Simulation summary

When iridium diffusing by the vacancy mechanism in titanium disilicide (TiSi2) (No. 63) (replacing titanium, paired with a titanium vacancy, axes a < c < b, rich limits from the pure elements or spontaneous vacancy formation, competing compounds not considered) is calculated with optB86b-vdW on r2SCAN geometries (remark: the same calculation in r2SCAN missed its lab check; diffusion in real samples may be far faster), the diffusion activation energy at the equilibrium vacancy concentration under Ti-rich conditions is 6.54 eV and the diffusion activation energy at the equilibrium vacancy concentration under Si-rich conditions is 4.85 eV.
We ran r2SCAN on the 18 O atoms (those within 4 Å of the defect) at an O vacancy with one H 3.9 Å away (charge -1; as H on metal; the missing O was bonded to 1 Ga and 3 Zn; the metals nearest to the vacant site are Zn at 1.5 Å, Zn at 1.6 Å, Zn at 1.8 Å, Zn at 2.0 Å and Zn at 3.3 Å) in a-GaZnO (Ga:Zn = 1:2) (remark: not checked against measurements; a learned potential made the glass; metals trap two of the electrons, and in HSE06 such forms are almost never as stable as charge +1; without the cell's charged background, about 0.2 eV higher per unit of positive charge) and found that its initial-state ⟨EB(defect) − EB(no defect)⟩ for the O 1s level of the same atoms is 0.05 eV.
When the reaction Si3H8* → SiH3SiHSiH3* + H* on Si-terminated PtSi(011) (axes b < a < c) precovered with 3.8 CH2CHCH2 per nm² (1.58 nm² cell) is calculated with r2SCAN+rVV10//rev-vdW-DF2 (remark: not checked against measurements), the ΔE of reaction with adsorbates at infinite separation is -0.57 eV.
When a neutral Bi atom on Sb's site in clean AlSb (110) (surface cell area 1.61 nm²) is calculated with ωB97M-V//r2SCAN+rVV10 (remark: r2SCAN+rVV10 missed its lab check), the E_seg(6→surface), negative = favourable is -0.28 eV, the E_seg(6→2), negative = favourable is -0.02 eV, the energy change on moving the atom from the sixth layer to the third layer is -0.03 eV and the E_seg, 6th → 4th layer (negative if favorable) is 0.00 eV.
We ran r2SCAN (VASP) on one S atom in place of C at a (4,4) stacking fault (quadruple Shockley type) on the (0001) plane of silicon carbide (SiC) (No. 186) (4H polytype, Zhdanov notation read toward the Si face, charge state 0, relative to the same defect at the bulk h site) (remark: not checked against measurements; the charge may not stay on the guest; a lower structure may be missing) and found that its site energy at 0.9 Å from the fault center toward the cation face (hexagonal stacking) is -0.367 eV, its site energy E_site in cubic (ABC) stacking at a distance of 1.6 Å from the central plane of the fault in the anion-face direction is -0.347 eV, its segregation energy in a cubic-stacked layer 3.5 Å from the fault centre towards the cation face is -0.605 eV, its site energy E_site in cubic (ABC) stacking at a distance of 4.1 Å from the central plane of the fault in the anion-face direction is -0.605 eV and its segregation energy in a cubic-stacked layer 13.5 Å from the fault centre towards the cation face is 0.097 eV.
We ran PBEsol on HSE06 geometries on Hf on Si's site next to Hf on Si's site in beta-Si3N4 (P63/m) (charge -1, spin 1/2, about C1 symmetry, nucleus: Hf with 5 N at 1.98 to 2.79 Å, part of the defect and with the most spin, mean of 2 alike) and found that its site spin magnetisation (Voronoi-cell integration) is 0.266 electrons.
When P migration by the interstitial mechanism in WC (P-6m2) (at rest P takes a site of C and pushes that atom out) is calculated with r2SCAN+rVV10 on rescaled r2SCAN geometries (remark: not checked against measurements; the small cell strains the interstitial, raising its energy; the small cell strains the saddle, raising its energy; one hop wasn't confirmed by a DFT saddle, so a barrier may be higher), the migration barrier for 3D diffusion without ZPE correction is 4.48 eV and the 3D diffusion barrier with r2SCAN zero-point correction is 4.48 eV.
When the gas-phase dissociation MoF5(SMe)⁺ → MoF5 + SMe⁺ (rearranged) is calculated with ωB97M-V//ωB97X-D3(BJ) (remark: not checked against measurements; far from the other functionals; the ion is at best metastable), the energy of dissociation at 0 K is -0.58 eV.
We ran transition-state theory on HSE06-D3(BJ)//r2SCAN+rVV10 on the reaction GaCl3(g) → GaCl2* + Cl* (dissociative adsorption; GaCl2 goes to the P atom and Cl to the In atom) at two bonded surface atoms (bare In and bare P) on clean InP (110) (surface cell area 1.47 nm²) (remark: r2SCAN+rVV10 missed its lab check on barriers) and found that its log10(k/s⁻¹) from the adsorbed state at 400 °C is 6.7, its log10(k/s⁻¹) from the adsorbed state at 550 °C is 7.8 and its log10(k/s⁻¹) from the adsorbed state at 700 °C is 8.6.
When gaseous Co(py) (name: (pyridine)cobalt) is calculated with ωB97M-V//ωB97X-D3(BJ) (remark: not checked against measurements), the AIE is 5.44 eV.
When H2O cleavage of the Si–O bond of Si(OH)2–O within the ring Si(OH)2O(SiH2O)2, a strained SiO2 model cluster, with NH3 assistance in aqueous solution (microsolvated by 3 extra waters, 1 mol/L etchant, associative route) is calculated with r2SCAN-D4/SMD//B3LYP-D4 (remark: this method missed its lab check; the change with temperature is unreliable), the log10(k_Eyring/s⁻¹) per bond at 80 °C with 1 mol/L etchant is 5.0.
We ran r2SCAN+rVV10 on rocksalt MgO with 4 Mg replaced by Be in a supercell of 16 formula units (one quasirandom cell, (111) film pseudomorphic on TiN, P1 space group, pseudocubic axes ordered a ≤ b ≤ c) (remark: not checked against measurements; for one orientation of the dopants; the film keeps a shear from its dopants' order; includes local shifts around the defects) and found that its ionic polarization calculated from formal charges is 53.7 μC/cm².
We ran HSE06 on an yttrium-on-hafnium substitution neighboring a gallium-on-hafnium substitution in HZO (HfZrO4) (No. 7) (polar orthorhombic phase, Hf and Zr in alternate (001) planes, charge -1, spin 1/2, about C1 symmetry, nucleus: Ga with 6 O at 1.95 to 2.10 Å, part of the defect, 1.95 Å from the atom with the most spin) (remark: a lower, rearranged state exists; the isotropic part lacks core polarization) and found that its isotropic hyperfine parameter a(⁶⁹Ga) is -110 MHz and its dipolar hyperfine coupling T(⁶⁹Ga) (A∥ = A_iso + 2T) is -1.30 MHz.
When solid Pd(C12H28NP2Te2)2 (C12H28NP2Te2 has SMILES CC(C)P(=[Te])(N=P([Te-])(C(C)C)C(C)C)C(C)C) (molecular crystal, space group P-1, 1 formula unit per primitive cell) is calculated with r2SCAN+rVV10//rev-vdW-DF2 (remark: the same calculation in rev-vdW-DF2 missed its lab check on differences between like compounds), the enthalpy change on sublimation at 298 K is 223.6 kJ mol⁻¹.
When an O atom (bonded to 3 In and 1 Ga; to 2 In and 1 Ga without the defect; 3.54 Å from the defect) at an O vacancy holding two H (charge 0; as one H on metal and a hydroxyl; the missing O was bonded to 3 In; nearest metals In at 2.0 Å, In at 2.2 Å, In at 2.3 Å, Zn at 3.0 Å and In at 3.2 Å) in InGaZnO4 in the amorphous phase is calculated with HSE06 on r2SCAN geometries (remark: such values missed their lab check; a learned potential made the glass; includes a lasting rearrangement of the glass), the oxygen-17 quadrupolar coupling C_Q is -2.54 MHz.
When a freestanding (10-10)-oriented film of wurtzite AlN (P63mc, 6 cation layers thick) (3×2 lateral cell (92 Å²), no adsorbates, 1 substitutional Sc at Al sites, dopants in cation layer 1 from the surface) is calculated with one-shot HSE06 on r2SCAN+rVV10 orbitals and geometries (remark: not checked against measurements), the solution energy (taking up rock-salt ScN and giving off wurtzite AlN) is 0.151 eV per Sc.
We ran r2SCAN on the 11 non-hydroxyl O atoms (those within 4 Å of the defect) at interstitial H (charge +1; as a hydroxyl; nearest metals In at 2.4 Å, In at 2.6 Å, Zn at 2.8 Å, In at 2.8 Å and In at 2.8 Å) in a-InZnO (In:Zn = 5:1) (remark: not checked against measurements; a learned potential made the glass; without the cell's charged background, about 0.2 eV higher per unit of positive charge) and found that its initial-state ⟨EB(defect) − EB(no defect)⟩ for the O 1s level of the same atoms is 0.17 eV.
We ran r2SCAN on a Zn atom (with a share of the trapped electrons; neighbours O at 1.97, 2.01 and 2.16 Å; nearest metal In at 2.71 Å; 1.57 Å from the defect) at an O vacancy (charge 0; the missing O was bonded to 3 In and 1 Zn; nearest metals Zn at 1.6 Å, In at 2.1 Å, In at 2.3 Å, In at 2.8 Å and In at 2.9 Å) in amorphous In-Ga-Zn oxide (In:Ga:Zn = 5:1:6) (remark: such values missed their lab check; a learned potential made the glass) and found that its ⁶⁷Zn quadrupole coupling constant (C_Q) is 19.0 MHz and its asymmetry parameter η of the electric field gradient tensor is 0.72.
When Rh(cyclo[CCH2CH2CHCHCH2CH2CH])* → Rh* + cyclo[CCH2CH2CHCHCH2CH2CH]* on the Rh(211) surface bearing 15.0 O per nm² (1.07 nm² surface supercell) is calculated with harmonic transition-state theory on rev-vdW-DF2 (remark: this method missed its lab check on clean surfaces' barriers; the surface itself rearranges; the search may have missed a lower arrangement of the layer; a lower path may have been missed; only an estimate, as no saddle converged), the log10 of the forward rate constant in s⁻¹ at 200 °C is -2.8, the log10 of the forward rate constant in s⁻¹ at 300 °C is 0.1 and the log10 of the forward rate constant in s⁻¹ at 400 °C is 2.1.
When the reaction RuCp2* → Ru(cyclo[CCHCHCHCH])(Cp)* + H* on Al-terminated RuAl(100) precovered with 16.1 H per nm² (1.61 nm² surface supercell) is calculated with RPBE//rev-vdW-DF2 (remark: the barrier may be too high, as the path starts above the reactants' lowest state; the barrier may be too low, as DFT didn't follow the whole path; any barrier to entering the layer is left out), the transition-state energy referenced to the vapour-phase reactant is 0.49 eV.
When the gas-phase dissociative electron attachment e⁻ + InCpMe2 → InCpMe + CH3⁻ is calculated with CCSD(T)//ωB97X-D3(BJ) (remark: not checked against measurements), the thermodynamic threshold energy at 0 K is 2.45 eV.
When a neutral Te atom on Si's site in clean As-terminated Si(001)-(2×1) (surface cell area 2.36 nm²) is calculated with r2SCAN+rVV10, the d_mean of the Te–host bonds, Te in the 2nd atomic layer is 2.78 angstrom, the mean tellurium–host bond length in the third atomic layer between the dimer rows is 2.72 angstrom, the mean tellurium–host bond length in the fourth atomic layer under a dimer row is 2.63 angstrom, the mean distance from tellurium in the sixth atomic layer to its bonded host neighbours is 2.67 angstrom and the ⟨d(Te–host)⟩, layer 9 is 2.67 angstrom.
We ran r2SCAN on HSE06 geometries on a ruthenium-on-zirconium substitution in monoclinic zirconia (q = +2, S = 1, approximate C1 symmetry) (remark: the ground state is unsure) and found that its integrated spin density summed over all O sites is 0.68 electrons, its integrated spin density summed over all Ru sites is 1.30 electrons and its integrated spin density summed over all Zr sites is 0.01 electrons.
We ran r2SCAN on InAs (F-43m) (under a constant hydrostatic pressure of 8 GPa, in tension along [100], other stresses relaxed, stress and strain counted from the hydrostatic state) and found that its strain perpendicular to both the pulling direction and [010] at 1% axial extension is -0.4 %, its strain perpendicular to both the pulling direction and [010] at 2.5% axial extension is -1.0 %, its strain perpendicular to both the pulling direction and [010] at 5% axial extension is -2.0 %, its strain perpendicular to both the pulling direction and [010] at 7.5% axial extension is -2.9 %, its strain perpendicular to both the pulling direction and [010] at 10% axial extension is -3.8 % and its strain perpendicular to both the pulling direction and [010] at 12.5% axial extension is -4.6 %.
When one additional H atom incorporated in an amorphous Ta50Si20N30 matrix (one cell, highest-energy saddle of the lowest-barrier percolating path, nearby atoms: Si 1.53 Å, Ta 2.23 Å, Ta 2.41 Å, ZPE omitted) is calculated with r2SCAN (remark: not checked against measurements; for H in metallic glasses such barriers are mostly above the measured ones; a learned potential made the glass), the permeation activation energy (per atom, referenced to gas-phase H2) is 0.98 eV and the energy barrier to diffusion E_diff is 1.20 eV.
When a single Cu adatom on Zr-substituted Al(111) (Zr in 1/4 of the top layer) is calculated with RPBE (remark: the same calculation in r2SCAN+rVV10 missed its lab check on metal adatoms; the adatom is metastable, as it's lower once it enters or rearranges the surface; the added element's arrangement is assumed), the energy of adsorption from the free atom (negative for stable adsorption) is -2.338 eV.
We ran LAK on r2SCAN geometries on F-43m BP with [Ge_B] = 2.7×10²¹ cm⁻³ (6.25% of B sites) (neutral dopants arranged periodically, fixed undoped r2SCAN cell, without spin-orbit interaction) (remark: not checked against measurements) and found that its energy shift of the top of the valence band on doping, with the cores of the host atoms lined up is -0.042 eV, its remaining spectral weight at the top of the valence band is 97 %, its VBM weight on Ge is 4.2 %, its ΔE_CBM (doped minus undoped, host cores aligned) is -0.243 eV, its spectral weight retained by the conduction band edge is 91 % and its Ge character of the CBM is 8.5 %.
When the aqueous half-reaction [GeF2(OH)2(H2O)2] + 2 H⁺ + 2 e⁻ ⇌ [GeF2(H2O)] + 3 H2O is calculated with ωB97M-V/SMD//B3LYP-D4 with 12 explicit outer waters plus a DLPNO-CCSD(T) correction found without them (remark: the method's mean absolute error on like measurements is 0.08 V), the standard reduction potential vs. SHE is -0.02 V.
When migration of the C atom from a deeper site toward the Al-terminated (110) surface of Al3Ti (initial state: most stable subsurface site down to 2.15 Å, final state: most stable surface site, 1.4 C atoms nm⁻²) is calculated with RPBE on rescaled rev-vdW-DF2 geometries (remark: not checked against measurements), the effective barrier for the overall process, ZPE not included is 1.49 eV.
When AlN, layered hexagonal, buckling suppressed by constraint, cation-site dopants Ca (4.17%) and Ge (4.17%) (zero pressure, one Al44Ca2Ge2N48 SQS) is calculated with r2SCAN (remark: the same calculation in HSE06 missed its lab check), the calculated band-gap energy (counting any defect levels) is 3.1 eV.
When orthorhombic Pca2_1 HfO2:La (6.25% of cation sites) with compensating vacancies on 1.56% and additional uncompensated vacancies on 1.56% of the O sites (stress-free boundary conditions, one quasirandom Hf30La2O62 simulation cell, whole-cell polarization switching that swaps polar and spacer layers) is calculated with r2SCAN+rVV10 (remark: not checked against measurements; an electronic state is unsure), the polarization switching barrier is 82.6 meV per formula unit and the energy of the polarization-reversed state with respect to the starting state, for a fixed dopant arrangement is 28.7 meV per formula unit.
When subsurface interstitial F under the W(100) surface (1.2 F atoms/nm², most stable site 2.15 to 4.3 Å deep) is calculated with rev-vdW-DF2, the maximum relaxation distance of any host atom is 0.35 angstrom and the lattice distortion energy of the host is 2.60 eV.